Calculated properties

Task: estimate the transition-state theory on optB88-vdW//r2SCAN+rVV10 (no better than guessing on published processes) result for the initial uptake of (cyclopentadienyl)tris(dimethylamido)hafnium after the inhibitor pyrrole (100 Pa; a full layer wherever it stays) on pristine Cu(111) compared to a-SiO2 with a surface OH density of 4.1 per nm² (precursor at 10 Pa) (remark: r2SCAN+rVV10 missed its lab check on sticking probabilities; first steps on ideal surfaces, not a film's selectivity; one patch of a glass that a learned potential made; the slab has a lower form; this approach missed its lab check on selectivity; uptake on Cu(111) is rough; uptake on SiO2 is rough).
Answer: lg of the substrate-to-substrate uptake rate ratio, Cu(111) divided by SiO2, T = 150 °C -0.1, lg of the substrate-to-substrate uptake rate ratio, Cu(111) divided by SiO2, T = 250 °C -0.8 and lg of the substrate-to-substrate uptake rate ratio, Cu(111) divided by SiO2, T = 350 °C -1.6